Compound; Theory; Nearest surface N distance from adsorbate Ta [angstrom]; Minimum Ta-Ta bond length between adsorbate and surface [angstrom]; Nearest surface Ta distance from adsorbate C [angstrom]; Nearest surface Ta distance from adsorbate H [angstrom]; Nearest surface Ta distance from adsorbate N [angstrom]; Largest C-C bond length inside the adsorbate [angstrom]
Ta((CH3)3CN)(N(CH3)2)N adsorbed on N-terminated ε-TaN(10-11); rev-vdW-DF2; 2.18; 2.79; 2.76; 2.19; 2.06; 1.55